A complex of a F interstitial defect and a single vacancy in Si-I (charge 0, spin 1/2, about Cs symmetry, nucleus: Si with 4 Si at 2.36 Å, 5.85 Å from the atom with the most spin, mean of 2 alike) was studied in r2SCAN on HSE06 geometries (remark: the isotropic part lacks core polarization), where its isotropic ²⁹Si hyperfine coupling a equals -18.5 MHz and its axial ²⁹Si hyperfine coupling b (A∥ = a + 2b) equals -2.16 MHz.
A complex of Si-site P and Si-site C in β-Si3N4 (charge 0, spin 1/2, about C1 symmetry, nucleus: Si with 4 N at 1.72 to 1.76 Å, 2.73 Å from the atom with the most spin) was studied in DD-PBE0 on HSE06 geometries (remark: the isotropic part lacks core polarization), where its isotropic ²⁹Si hyperfine coupling a equals -48.6 MHz and its axial ²⁹Si hyperfine coupling b (A∥ = a + 2b) equals -2.56 MHz.
Within HSE06, C on Si's site next to a vacancy of Si in 4H-SiC (space group P63mc) (4H polytype, charge -3, spin 1/2, on the hexagonal site of Si and the quasi-cubic site of Si, about Cs symmetry, nucleus: Si with 4 C at 1.86 to 1.92 Å, 1.88 Å from the atom with the most spin, mean of 2 alike) (remark: the isotropic part lacks core polarization) is found to have an isotropic ²⁹Si hyperfine coupling a of 39.1 MHz and an axial ²⁹Si hyperfine coupling b (A∥ = a + 2b) of 1.22 MHz.